PBEsol run on Nb1 O5 Ta1 [P2/m], uniaxial strain ∥ [010]: -2.25%, transverse dimensions constant finished: average nearest-neighbor distance ⟨dNN⟩ = 1.856 angstrom, shortest center-to-vertex distance in the O coordination polyhedron = 1.809 angstrom, largest O–ligand distance in the first coordination shell = 1.918 angstrom
PBE run on Sn2CSi [P3m1], +2.4% uniaxial strain along [0001], other dimensions held finished: average nearest-neighbor distance ⟨dNN⟩ = 2.349 angstrom, shortest center-to-vertex distance in the Si coordination polyhedron = 2.535 angstrom, largest Si–ligand distance in the first coordination shell = 2.687 angstrom